DFT results

Q: What does r2SCAN give for an O vacancy near the interface of HfO2/SiO2 on Si(110) (1.2 Å into the amorphous SiO2 from interface 1, the upper (110) face of Si against SiO2, total charge 0, reaction: Si-Si + H2 → Si-H + H-Si) (remark: one path at one site in one model; only H's modes are counted; not checked against measurements)?
A: The zero-point correction to the forward barrier (with hydrogen) is -0.041 eV, the zero-point correction to the forward barrier (with deuterium) is -0.029 eV, the zero-point correction to the reverse barrier (with hydrogen) is -0.100 eV, the zero-point correction to the reverse barrier (with deuterium) is -0.071 eV, the zero-point correction to the reaction energy (with hydrogen) is 0.059 eV and the zero-point correction to the reaction energy (with deuterium) is 0.042 eV.

Task: estimate the r2SCAN result for near-interface oxygen vacancy in a-Al2O3/a-In3GaZn2O8 (6.6 Å into the amorphous In3GaZn2O8 from interface 2, total charge +1, reaction: H in the O vacancy → the vacancy + H on a nearby anion) (remark: one path at one site in one model; an end point may not be fully relaxed; only H's modes are counted; not checked against measurements).
Answer: zero-point correction to the forward barrier (with hydrogen) -0.078 eV, zero-point correction to the forward barrier (with deuterium) -0.055 eV, zero-point correction to the reverse barrier (with hydrogen) -0.187 eV, zero-point correction to the reverse barrier (with deuterium) -0.132 eV, zero-point correction to the reaction energy (with hydrogen) 0.109 eV and zero-point correction to the reaction energy (with deuterium) 0.077 eV

Q: What does r2SCAN give for a regular O atom near the interface of amorphous SiO2 on amorphous InGaZnO4 (5.6 Å into the amorphous SiO2 from interface 2, total charge +1, reaction: among the atoms of O-H, a step that breaks O-H and forms O-H) (remark: one path at one site in one model; a more direct path may be much lower; the end is hardly a minimum; only H's modes are counted, with one too many at the saddle; not checked against measurements)?
A: The zero-point correction to the forward barrier (with hydrogen) is -0.096 eV, the zero-point correction to the forward barrier (with deuterium) is -0.068 eV, the zero-point correction to the reverse barrier (with hydrogen) is -0.091 eV, the zero-point correction to the reverse barrier (with deuterium) is -0.064 eV, the zero-point correction to the reaction energy (with hydrogen) is -0.006 eV and the zero-point correction to the reaction energy (with deuterium) is -0.004 eV.

Task: estimate the r2SCAN result for an O vacancy near the interface of amorphous HfO2 on amorphous In2O3 (5.4 Å into the amorphous HfO2 from interface 1, total charge +2, reaction: H in the O vacancy + H on a nearby anion → the vacancy + H2) (remark: one path at one site in one model; may include a change elsewhere in the stack; only H's modes are counted, with one too many at the saddle; not checked against measurements).
Answer: zero-point correction to the forward barrier (with hydrogen) -0.047 eV, zero-point correction to the forward barrier (with deuterium) -0.033 eV, zero-point correction to the reverse barrier (with hydrogen) 0.050 eV, zero-point correction to the reverse barrier (with deuterium) 0.036 eV, zero-point correction to the reaction energy (with hydrogen) -0.097 eV and zero-point correction to the reaction energy (with deuterium) -0.069 eV

Task: estimate the r2SCAN result for an O vacancy near the amorphous Al2O3/β-Ga2O3(-201) interface (6.0 Å into the β-Ga2O3 from interface 1, total charge +1, reaction: H in the O vacancy → the vacancy + H on a nearby anion) (remark: one path at one site in one model; only H's modes are counted; not checked against measurements).
Answer: zero-point correction to the forward barrier (with hydrogen) -0.050 eV, zero-point correction to the forward barrier (with deuterium) -0.035 eV, zero-point correction to the reverse barrier (with hydrogen) -0.167 eV, zero-point correction to the reverse barrier (with deuterium) -0.118 eV, zero-point correction to the reaction energy (with hydrogen) 0.117 eV and zero-point correction to the reaction energy (with deuterium) 0.083 eV

Q: What does r2SCAN give for a •N≡Ga3 center near the SiO2 interface with polar GaN surfaces (1.0 Å into the GaN from interface 2, the N face, (000-1), of GaN against SiO2, total charge 0, reaction: among the atoms of N-H + H′2, a step that breaks H-H and forms N-H and Si-H) (remark: one path at one site in one model; a more direct path may be much lower; only H's modes are counted; not checked against measurements)?
A: The zero-point correction to the forward barrier (with hydrogen) is -0.037 eV, the zero-point correction to the forward barrier (with deuterium) is -0.026 eV, the zero-point correction to the reverse barrier (with hydrogen) is -0.169 eV, the zero-point correction to the reverse barrier (with deuterium) is -0.119 eV, the zero-point correction to the reaction energy (with hydrogen) is 0.132 eV and the zero-point correction to the reaction energy (with deuterium) is 0.093 eV.

Q: What does r2SCAN give for defect-free O site near the all-amorphous interface of HfO2 on InGaZnO4 (6.4 Å into the amorphous InGaZnO4 from interface 1, total charge +1, reaction: O-H → H on another O, sought towards the channel's middle) (remark: one path at one site in one model; the start is hardly a minimum; only H's modes are counted, with one too many at the saddle; not checked against measurements)?
A: The zero-point correction to the forward barrier (with hydrogen) is -0.087 eV, the zero-point correction to the forward barrier (with deuterium) is -0.062 eV, the zero-point correction to the reverse barrier (with hydrogen) is -0.101 eV, the zero-point correction to the reverse barrier (with deuterium) is -0.071 eV, the zero-point correction to the reaction energy (with hydrogen) is 0.014 eV and the zero-point correction to the reaction energy (with deuterium) is 0.010 eV.

Task: estimate the r2SCAN result for a Si dangling bond (backed by two Si and one Ge, a centre of the Pb family) near the interface of SiO2 on Si0.75Ge0.25(001) strained to Si (0.9 Å into the Si0.75Ge0.25 from interface 1, total charge 0, reaction: Si-H + HF → Si-F + H2) (remark: one path at one site in one model; the products have a lower arrangement; only H's modes are counted; not checked against measurements).
Answer: zero-point correction to the forward barrier (with hydrogen) -0.128 eV, zero-point correction to the forward barrier (with deuterium) -0.090 eV, zero-point correction to the reverse barrier (with hydrogen) -0.012 eV, zero-point correction to the reverse barrier (with deuterium) -0.008 eV, zero-point correction to the reaction energy (with hydrogen) -0.116 eV and zero-point correction to the reaction energy (with deuterium) -0.082 eV

Task: estimate the r2SCAN result for an As_2O≡Ga• centre near the interface of Al2O3 on Ga-terminated GaAs(001) (0.5 Å into the GaAs from interface 2, the lower cation-terminated (001) face of GaAs against Al2O3, total charge 0, reaction: Ga• + H2O → Ga-OH + H) (remark: one path at one site in one model; the released atom ends up bonded, not free; the reactants have a lower arrangement; the products have a lower arrangement; only H's modes are counted; not checked against measurements).
Answer: zero-point correction to the forward barrier (with hydrogen) -0.205 eV, zero-point correction to the forward barrier (with deuterium) -0.145 eV, zero-point correction to the reverse barrier (with hydrogen) -0.068 eV, zero-point correction to the reverse barrier (with deuterium) -0.048 eV, zero-point correction to the reaction energy (with hydrogen) -0.138 eV and zero-point correction to the reaction energy (with deuterium) -0.097 eV

Task: estimate the r2SCAN result for a Si dangling bond (backed by three N) near the interface of Si3N4 on the polar faces of GaN (5.1 Å into the amorphous Si3N4 from interface 2, the N face, (000-1), of GaN against Si3N4, total charge +1, reaction: Si-H + H on an anion → bare Si + H2) (remark: one path at one site in one model; the H2 is bound to the site; only H's modes are counted; not checked against measurements).
Answer: zero-point correction to the forward barrier (with hydrogen) -0.195 eV, zero-point correction to the forward barrier (with deuterium) -0.138 eV, zero-point correction to the reverse barrier (with hydrogen) -0.037 eV, zero-point correction to the reverse barrier (with deuterium) -0.026 eV, zero-point correction to the reaction energy (with hydrogen) -0.158 eV and zero-point correction to the reaction energy (with deuterium) -0.112 eV

Q: What does r2SCAN give for a C dangling bond (backed by three Si, a C adatom on the hollow site) near the interface of SiO2 on the polar faces of 4H-SiC (model 4) (0.5 Å into the amorphous SiO2 from interface 1, the Si face, (0001), of 4H-SiC against SiO2, total charge 0, reaction: C• + H2 → C-H + H) (remark: one path at one site in one model; the released atom ends up bonded, not free; only H's modes are counted; the same calculation in HSE06 missed its lab check)?
A: The zero-point correction to the forward barrier (with hydrogen) is -0.077 eV, the zero-point correction to the forward barrier (with deuterium) is -0.054 eV, the zero-point correction to the reverse barrier (with hydrogen) is -0.244 eV, the zero-point correction to the reverse barrier (with deuterium) is -0.172 eV, the zero-point correction to the reaction energy (with hydrogen) is 0.167 eV and the zero-point correction to the reaction energy (with deuterium) is 0.118 eV.

Q: What does r2SCAN give for intact In–O bond near the amorphous HfO2/amorphous InGaZn4O7 interface (0.7 Å into the amorphous InGaZn4O7 from interface 2, total charge 0, reaction: among the atoms of In-O + HF, a step that breaks Ga-F, Zn-O, Zn-O, Zn-O, O-Hf, Hf-O, Hf-O and O-H and forms Zn-F, Zn-O, Zn-O, O-Hf, O-Hf, Hf-O, Hf-O and O-H) (remark: one path at one site in one model; a more direct path may be much lower; an end point may not be fully relaxed; may include a change elsewhere in the stack; more than one step, with one saddle converged; only H's modes are counted, with one too many at the saddle; not checked against measurements)?
A: The zero-point correction to the forward barrier (with hydrogen) is -0.050 eV, the zero-point correction to the forward barrier (with deuterium) is -0.036 eV, the zero-point correction to the reverse barrier (with hydrogen) is -0.047 eV, the zero-point correction to the reverse barrier (with deuterium) is -0.033 eV, the zero-point correction to the reaction energy (with hydrogen) is -0.004 eV and the zero-point correction to the reaction energy (with deuterium) is -0.003 eV.